Simulation summary

Calculations on CsRb3P2Cl10 [Pmm2] with LDA yield an average volume per atom of 28 Å3/atom.

Calculations on AlGaSSe₂ [P1, no. 1] with PET-OMat-S (machine-learned potential) yield an aggregate shear-wave velocity V_S of 2.380 km/s and a θ_D from the mean sound velocity of 256.6 K.

Calculations on BaCoZnAl [R3m] (+4.5% biaxial strain in the (11-20) plane, other dimensions held) with OFR2 yield an electronic density of states near the Fermi level (within about 0.2 eV) of 0.850 states/eV per atom and an average Fermi velocity of 3.025 10⁵ m/s.

Calculations on AgGa [Pm-3m] with LDA yield an electronic density of states near the Fermi level (within about 0.2 eV) of 0.358 states/eV per atom and an average Fermi velocity of 11.33 10⁵ m/s.